First-principles data

Formula, Space group, Functional, Remark, Y s contribution to the projected density of states at the Fermi level [%], PDOS_Y-p(EF)/ΣPDOS(EF) [%], Y d-state weight in the summed PDOS at EF [%], Co s contribution to the projected density of states at the Fermi level [%], PDOS_Co-p(EF)/ΣPDOS(EF) [%], Co d-state weight in the summed PDOS at EF [%]
YCoGe2, Cmcm, DFT (r2SCAN), not checked against measurements, 1, 1, 26, 1, 2, 42